monoclinic AgAu4Sn [C2/m], (1 3 -1) face, slab: large; the study of adsorption in BEEF-vdW (on RPBE's structures); standard deviation σ_BEEF of the binding energy of adsorbed COOH: 0.18 eV; standard deviation σ_BEEF of the binding energy of adsorbed HCOO: 0.39 eV; BEEF-vdW ensemble standard deviation of E_ads(COOH) − E_ads(HCOO): 0.34 eV
orthorhombic MnFeGa [Pnma], (2 1 0) face; the study of adsorption in BEEF-vdW (on RPBE's structures); standard deviation σ_BEEF of the binding energy of adsorbed COOH: 0.21 eV; BEEF-vdW ensemble standard deviation of E_ads(COOH) − E_ads(HCOO): 0.24 eV; standard deviation σ_BEEF of the binding energy of adsorbed HCOO: 0.26 eV
fluorite-type AuIn2, (1 1 1) face, slab: large; the study of adsorption in BEEF-vdW (on RPBE's structures); standard deviation σ_BEEF of the binding energy of adsorbed COOH: 0.18 eV; standard deviation σ_BEEF of the binding energy of adsorbed HCOO: 0.33 eV; BEEF-vdW ensemble standard deviation of E_ads(COOH) − E_ads(HCOO): 0.26 eV
CsCl-type TiCo, (1 1 0) face; the study of adsorption in BEEF-vdW (on RPBE's structures); standard deviation σ_BEEF of the binding energy of adsorbed COOH: 0.24 eV; BEEF-vdW ensemble standard deviation of E_ads(COOH) − E_ads(HCOO): 0.22 eV; standard deviation σ_BEEF of the binding energy of adsorbed HCOO: 0.33 eV
orthorhombic Li2BaIn [Pmmn], (0 0 1) face; the study of adsorption in BEEF-vdW (on RPBE's structures); standard deviation σ_BEEF of the binding energy of adsorbed COOH: 0.39 eV; BEEF-vdW ensemble standard deviation of E_ads(COOH) − E_ads(HCOO): 0.14 eV; standard deviation σ_BEEF of the binding energy of adsorbed HCOO: 0.31 eV